Calculated properties

* K3Bi2(AsO4)3 (space group C2/c), (010) surface: r2SCAN meta-GGA γ_surf 0.52 J m-2